DFT results

With r2SCAN, we obtain for gamma''-NbNi$_{3}$ (I4/mmm) a ΔE$_{f}$ of -0.27 eV atom⁻¹. In the lab, NbNi3 (δ) shows a formation enthalpy of -130 kJ/mol.